Calculations on the reaction Si-H + HCl → Si-Cl + H2 of one molecule with one Si-H bond in a-SiCN:H (39 at.% H, Si36N22C28H54) (local environment of one 1.5 Å bond selected for an energetically low transition state: target Si linked to 1 H, 2 N and 1 C, outgoing H to 1 Si) with transition-state theory on r2SCAN+rVV10 (remark: not checked against measurements; the glass is a bond-switching model; no tunnelling or back reaction) yield a log10 of the frequency factor in s⁻¹ at 900 °C, zero-point term included of 13.9.
With transition-state theory on r2SCAN+rVV10, we obtain for the reaction Si-O + H2 → Si-H + H-O of one molecule with one Si-O bond in organosilicate glass (SiCOH) with CH3/Si = 1/3 (Si30C10O55H30 model) (a single typical 1.61 Å bond between the attacked Si (bound to 4 O) and the leaving O (bound to 2 Si, bond angle 142°)) (remark: not checked against measurements; the glass is a bond-switching model; no tunnelling or back reaction) a log10 of the frequency factor in s⁻¹ at 900 °C, zero-point term included of 8.9.